Calculated properties

compound; space group; functional; bulk modulus [GPa]
Hf₃N₄Sc₂; P3̄m1, No. 164; PET-OMAD-S (machine-learned potential); 195
Al₃GaSc₂; Pmm2, No. 25; DFT-PBEsol; 90
Cs2Pb2I5Br; Amm2; PET-OMat-S (machine-learned potential); 14
AlGa₅N₆; R3, No. 146; DFT-r2SCAN; 199